Simulation summary

Within DD-PBE0 on HSE06 geometries, the Mg–Fe complex (Mg_Ga–Fe_Ga) in wurtzite GaN (charge -1, spin 5/2, about Cs symmetry, nucleus: N with 3 Ga at 1.94 Å and 1 Fe at 1.98 Å, 1.98 Å from the atom with the most spin, mean of 2 alike) is found to have an isotropic hyperfine parameter A_iso of ¹⁴N of 4.79 MHz, an axial part b of the ¹⁴N hyperfine interaction (A∥ = a_iso + 2b) of 1.02 MHz, a ¹⁴N nuclear quadrupole coupling constant of -0.85 MHz and a Voronoi spin population of the atom of 0.164 electrons.
Within DD-PBE0 on HSE06 geometries, the vacancy–Y complex (V_N–Y_Al) in wurtzite AlN (charge 0, spin 1/2, about Cs symmetry, nucleus: N with 3 Al at 1.86 to 1.87 Å and 1 Y at 2.26 Å, 2.26 Å from the atom with the most spin) is found to have an isotropic hyperfine parameter A_iso of ¹⁴N of -0.40 MHz, an axial part b of the ¹⁴N hyperfine interaction (A∥ = a_iso + 2b) of 0.90 MHz, a ¹⁴N nuclear quadrupole coupling constant of -0.81 MHz and a Voronoi spin population of the atom of 0.021 electrons.
The vacancy–C complex (V_B–C_B) in h-BN (at the measured lattice, charge 0, spin 1, about Cs symmetry, nucleus: N with 1 C at 1.30 Å and 1 B at 1.45 Å, 2.77 Å from the atom with the most spin) was studied in PBEsol on HSE06 geometries (remark: not fully relaxed), where its isotropic hyperfine parameter A_iso of ¹⁴N equals 41.9 MHz, its axial part b of the ¹⁴N hyperfine interaction (A∥ = a_iso + 2b) equals 7.26 MHz, its ¹⁴N nuclear quadrupole coupling constant equals -1.56 MHz and its Voronoi spin population of the atom equals 0.300 electrons.
The N–Al complex (N_O–Al_Ge) in rutile GeO2 in P4_2/mnm (charge +1, spin 1/2, about C1 symmetry, nucleus: N with 1 O at 1.42 Å, 1 Al at 1.89 Å and 1 Ge at 1.94 Å, part of the defect and with the most spin) was studied in r²SCAN on HSE06 geometries (remark: this charge is never the stable one; in a test radical the isotropic part was over 25% off the all-electron value), where its isotropic hyperfine parameter A_iso of ¹⁴N equals 63.7 MHz and its axial part b of the ¹⁴N hyperfine interaction (A∥ = a_iso + 2b) equals 42.3 MHz.
Si-site Ir in β-Si3N4 in P6_3/m (charge -1, spin 1, about Cs symmetry, nucleus: N with 3 Si at 1.71 to 1.75 Å, 4.51 Å from the atom with the most spin, mean of 2 alike) was studied in PBEsol on HSE06 geometries (remark: the ground state is unsure), where its isotropic hyperfine parameter A_iso of ¹⁴N equals 2.38 MHz, its axial part b of the ¹⁴N hyperfine interaction (A∥ = a_iso + 2b) equals 0.39 MHz, its ¹⁴N nuclear quadrupole coupling constant equals -2.15 MHz and its Voronoi spin population of the atom equals 0.015 electrons.
Within hybrid DFT (HSE06), the F–N complex (F_i–N_O) in baddeleyite (ZrO2) (charge -1, spin 1/2, on the O site with 3 Zr at a mean 2.09 Å, about C1 symmetry, nucleus: N with 3 Zr at 2.12 to 2.18 Å and 1 F at 2.16 Å, part of the defect and with the most spin) (remark: this charge is never the stable one) is found to have an isotropic hyperfine parameter A_iso of ¹⁴N of 25.9 MHz, an axial part b of the ¹⁴N hyperfine interaction (A∥ = a_iso + 2b) of 37.2 MHz, a ¹⁴N nuclear quadrupole coupling constant of 5.29 MHz, a quadrupole asymmetry parameter of 0.06, a Voronoi spin population of the atom of 0.801 electrons and a s contribution to the site's PAW-sphere spin magnetisation of 0.019 electrons.
Si-site vanadium in sinoite (Si2N2O) (charge 0, spin 1/2, about C1 symmetry, nucleus: N with 2 Si at 1.71 to 1.72 Å and 1 V at 1.84 Å, 1.84 Å from the atom with the most spin) was studied in PBEsol on HSE06 geometries, where its isotropic hyperfine parameter A_iso of ¹⁴N equals -6.24 MHz, its axial part b of the ¹⁴N hyperfine interaction (A∥ = a_iso + 2b) equals -1.57 MHz and its Voronoi spin population of the atom equals 0.006 electrons.